Computed values

Calculations on half-Heusler YNiBi [F-43m, No. 216] with r²SCAN shifted to the HSE06 gap yield a refractive index at long wavelengths of 4.20, an electronic permittivity of 17.6, a refractive index at 589 nm of 4.81, an onset of direct absorption at 1 per μm of 1.19 eV, a calculated onset above band gap of 0.88 eV and an onset of direct absorption at 10 per μm of 1.39 eV.